Calculated properties

compound & space group & case & experiment & method & result \\
\hline
chalcopyrite CuInTe$_2$ & - & - & bulk modulus = 36 GPa (chalcopyrite) & PBEsol & bulk modulus 51 GPa \\
ZrWN & P3m1 & on the lattice of ZrWC & - & r2SCAN & DOS near E$_F$ (about ±0.2 eV) 0.397 states/eV per atom; ⟨v$_F$⟩ 5.716 10⁵ m/s; intraband plasma frequency ω$_p$ (isotropic average) 5.125 eV; in-plane Drude plasma frequency 4.801 eV; intraband plasma frequency ω$_p$ (E ∥ c) 5.719 eV; mean ρ$_0$ × λ over crystal directions 11.57 10⁻¹⁶ Ω m² \\
fcc Ca & Fm-3m & -1% biaxial strain in the (111) plane & unstrained Ca (fcc, Fm-3m): resistivity = 3.6 μΩ cm (295 K) & r2SCAN & intrinsic resistivity at 300 K 6.1 μΩ-cm \\
InAl$_2$N$_3$ & I-4m2 & -3% biaxial strain in the (001) plane & - & optB88-vdW & effective mass of electrons 0.22 mₑ \\
defect chalcopyrite ZnGa$_2$S$_4$ & - & - & - & GLLB-SC & calculated lowest direct band-gap energy E$_{dir}$ 4.029 eV \\
TiF$_2$ & Fm-3m & - & - & CHGNet 0.3.0 (machine-learned potential) & lowest q = 0 optical phonon frequency ν$_{opt}$ (minus sign if imaginary) 203.8 cm^-1 \\
CaAl$_2$Ge$_2$ & P-3m1 & - & - & PBEsol & calculated VBM–CBM gap 0.00 eV \\
D022 TiAl3 & I4/mmm & +2% uniaxial strain along [110], other dimensions held & - & MACE-MPA-0 (machine-learned potential) & strain energy 5.379 meV/atom; applied uniaxial stress (σ > 0 for tension) 5.330 GPa \\
Ti$_2$CuAl & P4/mmm & - & - & r2SCAN & V/N 15.0 Å^3/atom \\
InAl2PAs2 & I-4m2 & -0.75% biaxial strain in the (001) plane & - & r2SCAN & calculated VBM–CBM gap 1.65 eV \\
Ba2NCl & R-3m & - & - & vdW-DF2 & lowest q = 0 optical phonon frequency ν$_{opt}$ (minus sign if imaginary) 68.22 cm^-1 \\
rock-salt ScS & - & - & - & PBEsol & bulk modulus 111 GPa \\